formula  system  functional  remark  result
gas-phase reaction PH2(tBu) → PH3 + Me2C=CH2  -  ωB97M-V//PBE0-D3(BJ)  not checked against measurements  single-step enthalpy barrier at 298 K 289.4 kJ mol⁻¹; ΔG‡ (298 K, 1 bar), one step 285 kJ mol⁻¹; ΔG‡ (500 K, 1 bar), one step 282 kJ mol⁻¹; ΔG‡ (700 K, 1 bar), one step 280 kJ mol⁻¹
gas-phase abstraction Cu(acac)2 + OH → Cu(CH3C(O)CHC(CH2)O)(acac) + H2O  acac: acetylacetonate  PBE0-D3(BJ)//ωB97X-D3(BJ)  the same calculation in ωB97M-V missed its lab check on activation energies  enthalpy of activation at 298 K (triplet pathway, from separated reactants) -21.8 kJ mol⁻¹
gas-phase reaction Ba(NMe2)2 → BaH(NMe2) + MeN=CH2  -  r²SCAN-D4//PBE0-D3(BJ)  not checked against measurements; the saddle lies below the separated products  single-step enthalpy barrier at 298 K 108.4 kJ mol⁻¹
gas-phase reaction Al(CH3)2Cp → Al(CH3) + cyclo[CH(CH3)CHCHCHCH]  -  optB88-vdW//PBE0-D3(BJ)  the same calculation in ωB97M-V missed its lab check on main-group barriers  single-step activation enthalpy at 298 K 283.5 kJ mol⁻¹
gas-phase reaction CH3C(O)OH + Si(CH3)(OSiH3)3 → CH4 + Si(OSiH3)3(OC(O)(CH3))  second reactant: a molecular model of a methyl; surface modeled: a low-k organosilicate  PBE0-D3(BJ)//ωB97X-D3(BJ)  not checked against measurements  enthalpy of the singlet transition state relative to the separated reactants at 298 K 133.8 kJ mol⁻¹
gas-phase reaction Ta(NtBu)(NMe2)3 + H2 → Ta(NtBu)H(NMe2)2 + HNMe2  -  CCSD(T)//PBE0-D3(BJ)  not checked against measurements  enthalpy of activation at 298 K (one step, relative to separated reactants) 108.1 kJ mol⁻¹
gas-phase reaction Nb(CH3O)5 → Nb(CH3O)3(HCHO) + CH3OH  -  r²SCAN-D4//PBE0-D3(BJ)  the same calculation in ωB97M-V missed its lab check on main-group barriers; the saddle lies below the separated products  single-step activation enthalpy at 298 K 163.7 kJ mol⁻¹
the gas-phase reaction GaH2(OMe) → GaH + MeOH  -  ωB97M(2)//PBE0-D3(BJ)  not checked against measurements  single-step enthalpy barrier at 298 K 239.4 kJ mol⁻¹
gas-phase reaction HfCpCl3 + Si(OSiH3)3 → HfCpCl2 + SiCl(OSiH3)3  second reactant: a molecular model of an E′ centre, which is a threefold Si with an unpaired electron; surface modeled: silica  PW6B95-D3(BJ)//ωB97X-D3(BJ)  not checked against measurements; strong spin-orbit coupling is left out  enthalpy of activation at 298 K (doublet pathway, from separated reactants) -5.9 kJ mol⁻¹
gas-phase reaction TiBr4 + NH3 → TiBr3(NH2) + HBr  -  ωB97M-V//PBE0-D3(BJ)  not checked against measurements; the barrier from the reactants' complex may be much higher  enthalpy of activation at 298 K (one step, relative to separated reactants) 80.0 kJ mol⁻¹; ΔG^‡ at 298 K, 1 bar for one step, referenced to isolated reactants 119 kJ mol⁻¹; ΔG^‡ at 500 K, 1 bar for one step, referenced to isolated reactants 146 kJ mol⁻¹; ΔG^‡ at 700 K, 1 bar for one step, referenced to isolated reactants 173 kJ mol⁻¹
gas-phase reaction HfEt4 → HfHEt3 + C2H4  -  CCSD(T)//PBE0-D3(BJ)  not checked against measurements; the saddle lies below the separated products  single-step enthalpy barrier at 298 K 105.8 kJ mol⁻¹
the gas-phase protolysis TiBr4 + (CH3)2NNH2 → Ti(CH3N(CH3)NH)Br3 + HBr  -  PBE0-D3(BJ)//ωB97X-D3(BJ)  the same calculation in ωB97M-V missed its lab check on activation energies  enthalpy of the singlet transition state relative to the separated reactants at 298 K -7.2 kJ mol⁻¹
gas-phase reaction CH3CH2NHCH3 → CH3NH2 + C2H4  -  RPBE//PBE0-D3(BJ)  the same calculation in ωB97M-V missed its lab check on main-group barriers  single-step activation enthalpy at 298 K 253.6 kJ mol⁻¹
ligand-exchange pathway from SiBr4 + SiH3N(CH3)2 to SiBr3N(CH3)2 + SiH3Br in the gas phase  -  PW6B95-D3(BJ)//ωB97X-D3(BJ)  not checked against measurements; part of the path wasn't followed, so the barrier may be higher  enthalpy of the singlet transition state relative to the separated reactants at 298 K 65.1 kJ mol⁻¹
gas-phase reaction Nb(NtBu)(NEt2)3 + H2O → Nb(NtBu)(NEt2)2(OH) + HNEt2  -  ωB97M-V//PBE0-D3(BJ)  not checked against measurements; the reactants first form a complex; the barrier from the reactants' complex may be much higher  enthalpy of activation at 298 K (one step, relative to separated reactants) -8.6 kJ mol⁻¹; ΔG^‡ at 298 K, 1 bar for one step, referenced to isolated reactants 45 kJ mol⁻¹; ΔG^‡ at 500 K, 1 bar for one step, referenced to isolated reactants 80 kJ mol⁻¹; ΔG^‡ at 700 K, 1 bar for one step, referenced to isolated reactants 114 kJ mol⁻¹
the gas-phase reaction Rh(EtCp)(cod) → RhH(cod) + cyclo[C(CHCH3)CHCHCHCH]  cod: 1,5-cyclooctadiene  ωB97M-V//PBE0-D3(BJ)  this method missed its lab check on main-group barriers  single-step activation enthalpy at 298 K 354.7 kJ mol⁻¹
the gas-phase silylation Si(CH3)3(N(CH3)2) + SiH4 → CH3N(CH3)Si(CH3)2SiH3 + CH4  -  CCSD(T)//ωB97X-D3(BJ)  not checked against measurements  enthalpy of the singlet transition state relative to the separated reactants at 298 K 311.0 kJ mol⁻¹
the gas-phase reaction Ni(dmap)2 + HF → NiF(dmap) + Hdmap  dmap: 1-dimethylamino-2-propoxo  ωB97M-V//PBE0-D3(BJ)  not checked against measurements; the saddle lies below the separated products; unsure, as CCSD(T) disagrees; a ground state's spin is unsure; spin-contaminated; the reactants first form a complex; the products need a change of spin; the barrier from the reactants' complex may be much higher  enthalpy of activation at 298 K (one step, relative to separated reactants) -33.6 kJ mol⁻¹; ΔG^‡ at 298 K, 1 bar for one step, referenced to isolated reactants 9 kJ mol⁻¹; ΔG^‡ at 500 K, 1 bar for one step, referenced to isolated reactants 38 kJ mol⁻¹; ΔG^‡ at 700 K, 1 bar for one step, referenced to isolated reactants 68 kJ mol⁻¹
gas-phase reaction SiMe3(NHtBu) → SiMe3(NH2) + Me2C=CH2  -  PBE0-D3(BJ)  not checked against measurements  single-step enthalpy barrier at 298 K 286.4 kJ mol⁻¹; ΔS‡ (298 K, 1 bar), one step 2 J/(mol K)
gas-phase reaction Ge(Me-amd)2 + H2O → Ge(OH)(Me-amd) + HMe-amd  Me-amd: N,N'-dimethylacetamidinato  ωB97M-V//PBE0-D3(BJ)  not checked against measurements; the barrier from the reactants' complex may be much higher  enthalpy of activation at 298 K (one step, relative to separated reactants) 38.9 kJ mol⁻¹; ΔG^‡ at 298 K, 1 bar for one step, referenced to isolated reactants 91 kJ mol⁻¹; ΔG^‡ at 500 K, 1 bar for one step, referenced to isolated reactants 124 kJ mol⁻¹; ΔG^‡ at 700 K, 1 bar for one step, referenced to isolated reactants 155 kJ mol⁻¹
the gas-phase abstraction Al(CH3)2Cl + CH3 → Al(CH3)2 + CH3Cl  -  CCSD(T)//ωB97X-D3(BJ)  the same calculation in ωB97M-V missed its lab check on activation energies; the saddle lies below the separated products  enthalpy of activation at 298 K (doublet pathway, from separated reactants) 159.9 kJ mol⁻¹
gas-phase reaction HfCl4 + Si(OH)2(OSiH3)2 → Hf(OSi(OH)(OSiH3)2)Cl3 + HCl  second reactant: a molecular model of a geminal silanol; surface modeled: silica  ωB97M-V//ωB97X-D3(BJ)  not checked against measurements; the saddle lies below the separated products; another of the model's groups binds in the highest saddle, which may lie too low  enthalpy of the singlet transition state relative to the separated reactants at 298 K -29.2 kJ mol⁻¹
gas-phase reaction SnH3(NEt2) → SnH2 + HNEt2  -  r²SCAN-D4//PBE0-D3(BJ)  not checked against measurements  single-step enthalpy barrier at 298 K 160.6 kJ mol⁻¹
gas-phase oxidative addition IrCp(CO) + SiH2Cl2 → IrH(SiHCl2)Cp(CO)  -  PW6B95-D3(BJ)//ωB97X-D3(BJ)  the same calculation in ωB97M-V missed its lab check on activation energies; strong spin-orbit coupling is left out  enthalpy of activation at 298 K (triplet pathway, from separated reactants) -8.0 kJ mol⁻¹
gas-phase reaction Fe(Me-amd)3 + H2O → Fe(OH)(Me-amd)2 + HMe-amd  Me-amd: N,N'-dimethylacetamidinato  PBE0-D3(BJ)  not checked against measurements; the saddle lies below the separated products; a ground state's spin is unsure; the barrier from the reactants' complex may be much higher  enthalpy of activation at 298 K (one step, relative to separated reactants) -2.5 kJ mol⁻¹; single-step activation entropy from isolated reactants at T = 298 K, p = 1 bar -179 J/(mol K)
gas-phase SiH2Cl2 activation by RhCl(CO) through oxidative addition to yield Rh(SiH2Cl)Cl2(CO)  -  CCSD(T)//ωB97X-D3(BJ)  the same calculation in ωB97M-V missed its lab check on activation energies; a large T1 diagnostic; its basis overbinds saddles with such heavy atoms, so the barrier is probably too low  enthalpy of activation at 298 K (triplet pathway, from separated reactants) 37.3 kJ mol⁻¹
gas-phase reaction Ge(OiPr)4 + H2S → Ge(OiPr)3(SH) + iPrOH  -  PBE0-D3(BJ)  not checked against measurements; the barrier from the reactants' complex may be much higher  enthalpy of activation at 298 K (one step, relative to separated reactants) 55.0 kJ mol⁻¹; single-step activation entropy from isolated reactants at T = 298 K, p = 1 bar -161 J/(mol K)
gas-phase oxidative addition MoCp2 + SiH2Cl2 → Mo(SiH2Cl)Cp2Cl  -  PBE0-D3(BJ)//ωB97X-D3(BJ)  the same calculation in ωB97M-V missed its lab check on activation energies; spin-contaminated  enthalpy of the singlet transition state relative to the separated reactants at 298 K 26.0 kJ mol⁻¹
gas-phase reaction Ga(OtBu)3 + NH3 → Ga(NH2)(OtBu)2 + tBuOH  -  PBE0-D3(BJ)  not checked against measurements; the saddle lies below the separated products; the reactants first form a complex; the barrier from the reactants' complex may be much higher  enthalpy of activation at 298 K (one step, relative to separated reactants) -30.4 kJ mol⁻¹; single-step activation entropy from isolated reactants at T = 298 K, p = 1 bar -152 J/(mol K)
gas-phase reaction Si(CH3)3(OCH3) + SiF(OH)(OSiH3)2 → Si(CH3)3(OSiF(OSiH3)2) + CH3OH  second reactant: a molecular model of a silanol beside a fluoride; surface modeled: silica  ωB97M-V//ωB97X-D3(BJ)  not checked against measurements  enthalpy of the singlet transition state relative to the separated reactants at 298 K 85.0 kJ mol⁻¹
gas-phase reaction GeH3(NMe2) → GeH2 + HNMe2  -  ωB97M(2)//PBE0-D3(BJ)  not checked against measurements  single-step enthalpy barrier at 298 K 221.0 kJ mol⁻¹
gas-phase reaction Sn(OiPr)4 + H2O → Sn(OH)(OiPr)3 + iPrOH  -  ωB97M-V//PBE0-D3(BJ)  not checked against measurements; the saddle lies below the separated products; the reactants first form a complex; the barrier from the reactants' complex may be much higher  enthalpy of activation at 298 K (one step, relative to separated reactants) -6.2 kJ mol⁻¹; ΔG^‡ at 298 K, 1 bar for one step, referenced to isolated reactants 36 kJ mol⁻¹; ΔG^‡ at 500 K, 1 bar for one step, referenced to isolated reactants 66 kJ mol⁻¹; ΔG^‡ at 700 K, 1 bar for one step, referenced to isolated reactants 95 kJ mol⁻¹